Simulation summary

amorphous Al2O3 with 7.2 OH per nm², reaction C5H7O2* + H2O → Hacac + OH* at a full inhibitor layer of acetylacetone (enol) (bound by Hacac + OH* → C5H7O2* + H2O; 3.6 per nm²), 1.11 nm² cell, gas at 10 Pa / transition-state theory on ωB97M-V//r2SCAN+rVV10 (remark: r2SCAN+rVV10 missed its lab check on layers' densities and losses; one patch of a glass that a learned potential made; the slab has a lower form; the top comes before the co-reactant splits) / Arrhenius activation energy of the reaction from the adsorbed state (250 °C) 1.28 eV / log10 of the rate constant of the reaction from the adsorbed state in s⁻¹ (250 °C) 1.1 / log10 of the reverse rate constant in s⁻¹ (250 °C) 12.2 / log10 of the reaction probability per collision (250 °C) -8.1
Ru(0001) with O adatoms occupying 25% of the hcp hollow sites in a (2×2) array, reaction Ru(EtCp)2 → C14H17Ru* + H* (by C-H scission, with the H going to the surface's O; Ru(EtCp)2 = bis(ethylcyclopentadienyl)ruthenium) at a full inhibitor layer of butanethiol (bound by BuSH → C4H9S* + ½ H2; 5.7 per nm²), 1.76 nm² cell / rev-vdW-DF2//r2SCAN+rVV10 (remark: not checked against measurements; from a constrained structure, not a true saddle; the inhibitors move aside, over an unknown barrier) / transition-state energy (relative to the separated reactants) 4.71 eV / activation barrier (from the adsorbed state) 5.16 eV / shift of the transition-state energy by the inhibitor (inhibited less uninhibited surface, each at its best site) 5.28 eV